Computed values

At the LDA level, I substituting for Br in Sr3AsClBr2 (space group P4/mmm) (1 in 8) (remark: doubtful: it includes the strain energy of another functional's geometry) shows an energy of substitution of 0.74 eV.